Calculated properties

With GGA-PBEsol, we obtain for a 2D form of LiSbSe2 (under an in-plane biaxial strain of +1%) a lowest optical phonon at the zone centre (negative if imaginary) of -58.56 cm⁻¹.
Calculations on PbSi2CGe2 (Cm, No. 8) with PET-OMAD-S (machine-learned potential) yield a lowest optical phonon at the zone centre (negative if imaginary) of 47.40 cm⁻¹.
With SevenNet-0 (machine-learned potential), we obtain for HfZr3S8 (R-3m) a lowest optical phonon at the zone centre (negative if imaginary) of 54.22 cm⁻¹.
Calculations on Ga2AlAs3 (Imm2, No. 44) (-1% (001) biaxial strain) with GGA-PBEsol yield a lowest optical phonon at the zone centre (negative if imaginary) of 74.44 cm⁻¹.
With GGA-PBE, we obtain for Hf3ZrSe8 (P-4m2, No. 115) a lowest optical phonon at the zone centre (negative if imaginary) of -53.75 cm⁻¹.
Calculations on In2TeSe (R3m, No. 160) ((0001) biaxial strain, ε_∥ = -4.5%, ε_⊥ = 0) with PBE+D3(BJ) yield a lowest optical phonon at the zone centre (negative if imaginary) of 36.09 cm⁻¹.
With GGA-PBE, we obtain for cubic antiperovskite Na3OI a lowest optical phonon at the zone centre (negative if imaginary) of 95.36 cm⁻¹, a mean electronic relative permittivity of 3.669, a long-wavelength refractive index (mean over directions) of 1.915 and a birefringence (extraordinary less ordinary index) of 0.000.
With MACE-MPA-0 (machine-learned potential), we obtain for In6PAs5 (Pm) a lowest optical phonon at the zone centre (negative if imaginary) of 40.87 cm⁻¹.